When Al2CrLa3O9 in P-3m1 is calculated with r²SCAN+U, the ΔHf is -3.52 eV/atom.

We ran r2SCAN on Ga3La4Zn in I4/mmm and found that its ΔHf is -0.55 eV/atom.

When Cu2Hf3Se8Tl2 in C2/m is calculated with r²SCAN+rVV10, the ΔHf is -1.11 eV/atom.

We ran r2SCAN on Ca2O12RaY6 in P-6 and found that its ΔHf is -3.59 eV/atom.

We ran r2SCAN on CGa6Hf10 in P-31m and found that its ΔHf is -0.62 eV/atom.

When LaPt2Ag2 in I4/mmm is calculated with r2SCAN, the ΔHf is -0.62 eV/atom.

When Ag2Cu3F10 in P1 is calculated with r²SCAN+U, the ΔHf is -1.58 eV/atom.

We ran r²SCAN+rVV10 on Au3Ba2PtSb4 in P-4m2 and found that its ΔHf is -0.69 eV/atom.

When C14H6N4O7 in P21 is calculated with r²SCAN+rVV10, the ΔHf is -0.04 eV/atom.

When AgBr5CoK in C2/c is calculated with r²SCAN+U+rVV10, the ΔHf is -0.84 eV/atom.

When AuLiO2 in I4122 is calculated with r2SCAN, the ΔHf is -1.01 eV/atom.

We ran r2SCAN on B6CrV2 in P6/mmm and found that its ΔHf is -0.63 eV/atom.

When La5FeZn2 in Pbam is calculated with r2SCAN, the ΔHf is -0.08 eV/atom.

When Cr5Ga in Cmmm is calculated with r2SCAN, the ΔHf is -0.03 eV/atom.

We ran r2SCAN on Fr2In(IO3)6 in R-3 and found that its ΔHf is -0.65 eV/atom.

We ran r2SCAN on AlLa2Pd3 in P63/mmc and found that its ΔHf is -0.83 eV/atom.

We ran r2SCAN on LaNiPRhSb in P4/nmm and found that its ΔHf is -1.02 eV/atom.

When Sc6Fe2Rh in Immm is calculated with r2SCAN, the ΔHf is -0.23 eV/atom.

We ran r²SCAN+U+rVV10 on Fr2MnI6 in Fm-3m and found that its ΔHf is -1.03 eV/atom.

When Li3Ba2GaBi4 in P-4m2 is calculated with r²SCAN+rVV10, the ΔHf is -0.76 eV/atom.

When K4MgSn2Zn in C2/m is calculated with r2SCAN, the ΔHf is -0.25 eV/atom.

When Ga5IrLa in P4/mmm is calculated with r2SCAN, the ΔHf is -0.58 eV/atom.

We ran r²SCAN+U on F12NaNi3Rb4 in Im-3m and found that its ΔHf is -2.64 eV/atom.

When PPd6Sb2 in P-62m is calculated with r2SCAN, the ΔHf is -0.41 eV/atom.